{"formula": "U3Pd2PtIn3", "sg": "P-6, No. 174", "xc": "DFT-PBEsol", "ρ [g/cm³]": 12.95, "mean nearest-neighbour (NN) spacing [Å]": 2.823, "unit cell dimension a [Å]": 7.224, "c lattice constant [Å]": 4.161, "average bond length from Pd to its 9 closest atoms [Å]": 2.889, "average bond length from Pt to its 9 closest atoms [Å]": 2.915}
{"formula": "BeZnSiGeAs4", "sg": "C2, No. 5", "xc": "DFT (r2SCAN)", "ρ [g/cm³]": 4.763, "mean nearest-neighbour (NN) spacing [Å]": 2.335, "unit cell dimension a [Å]": 7.783, "lattice parameter b [Å]": 10.93, "c lattice constant [Å]": 12.31, "β angle of the conventional unit cell [deg]": 108.4}
{"formula": "Mn3FePt4Ni5", "sg": "Cm, No. 8", "xc": "DFT (r2SCAN)", "remark": "not the ground state", "ρ [g/cm³]": 12.66, "mean nearest-neighbour (NN) spacing [Å]": 2.502, "unit cell dimension a [Å]": 13.48, "lattice parameter b [Å]": 3.735, "c lattice constant [Å]": 9.508, "β angle of the conventional unit cell [deg]": 134.8}
{"formula": "Ge4P7N", "sg": "R3, No. 146", "xc": "DFT (r2SCAN)", "ρ [g/cm³]": 4.354, "mean nearest-neighbour (NN) spacing [Å]": 2.133, "unit cell dimension a [Å]": 8.242, "c lattice constant [Å]": 10.14, "average distance from P to the nearest atom [Å]": 2.046}
{"formula": "Ni6TiSi3Ge", "sg": "Amm2, No. 38", "xc": "DFT (r2SCAN)", "ρ [g/cm³]": 7.019, "mean nearest-neighbour (NN) spacing [Å]": 2.288, "unit cell dimension a [Å]": 3.503, "lattice parameter b [Å]": 6.577, "c lattice constant [Å]": 11.44, "average bond length from Ge to its 6 closest atoms [Å]": 2.369}
{"formula": "Cs3Tl2GaO6", "sg": "C2/m", "xc": "hybrid DFT (HSE06)", "ρ [g/cm³]": 7.984, "mean nearest-neighbour (NN) spacing [Å]": 2.347, "unit cell dimension a [Å]": 5.915, "lattice parameter b [Å]": 10.27, "c lattice constant [Å]": 6.946, "β angle of the conventional unit cell [deg]": 106.4}
{"formula": "ordered Ir2Si0.75Ge0.25", "sg": "Pm, No. 6", "xc": "DFT (r2SCAN)", "ρ [g/cm³]": 17.18, "mean nearest-neighbour (NN) spacing [Å]": 2.438, "unit cell dimension a [Å]": 5.313, "lattice parameter b [Å]": 4.002, "c lattice constant [Å]": 7.705, "β angle of the conventional unit cell [deg]": 90.00}
{"formula": "ordered Cs0.5Rb0.5Ag3Te1.5S0.5", "sg": "Cm, No. 8", "xc": "hybrid DFT (HSE06)", "ρ [g/cm³]": 4.673, "mean nearest-neighbour (NN) spacing [Å]": 2.752, "unit cell dimension a [Å]": 17.63, "lattice parameter b [Å]": 6.089, "c lattice constant [Å]": 10.59, "β angle of the conventional unit cell [deg]": 126.8}